First-principles data

[GW (G0W0 from PBE)] orthorhombic SnHfO4 (Cmmm), +1.6% equibiaxial strain in (100): calculated band gap = 3.46 eV
[HSEsol] Sc2InN3 (P-3m1): calculated band gap = 2.09 eV
[PBE+U] tetragonal InMn2NaS4 (I-42m): calculated band gap = 2.29 eV
[B3PW91] trigonal ordered Sn0.25Ge0.375Si0.375 (P3m1): calculated band gap = 0.00 eV
[PBE] hexagonal Sn6Mn6Hf (P6/mmm), AFM, alternating (0001) planes: calculated band gap = 0.00 eV
[PBEsol] CsLiI2 (P-3m1): calculated band gap = 3.22 eV
[PBE] normal spinel Ga2CoO4, uniaxial strain ε = -1% along [110]: calculated band gap = 0.79 eV; vs expt.: Ga2CoO4 (Fd-3m): optical gap = 3.55 eV (single crystal, melt-grown bulk, ellipsometry)
[GW (G0W0 from PBE)] trigonal MoWSe3Te (P3m1), uniaxial strain ε = -1.5% along [11-20] (remark: doubtful): calculated band gap = 1.02 eV